First-principles data

We ran PBE on an isolated sheet of ordered AlTa$_{0.5}$Nb$_{0.5}$Te$_4$ (remark: doubtful: it includes the strain energy of another functional's geometry) and found that its alloy formation energy referenced to the corresponding AlNbTe$_4$ and AlTaTe$_4$ sheets is -0.533 meV atom⁻¹.